With r2SCAN meta-GGA, we obtain for HfTi2Pd4Sb4 (space group I-42m) a n(Sb 5s) per atom summed over filled states of 1.6, a band center ε_5s − E_VBM of occupied Sb states of -9.64 eV, a n(Sb 5p) per atom summed over filled states of 3.7 and a band center ε_5p − E_VBM of occupied Sb states of -2.97 eV.
Calculations on orthorhombic Y2PdAuGa4 (space group Amm2) with r2SCAN meta-GGA yield an unscreened Drude plasma energy of 3.54 eV, a minimum principal-axis bare plasma energy ħω_p,min of 2.90 eV, a lowest plasmon frequency of 13.97 eV, a solar absorptance at zero transmittance of 44 %, a T_lum (film thickness 10 nm) of 22 % and a spectral width of the indefinite-permittivity range of 0.00 eV.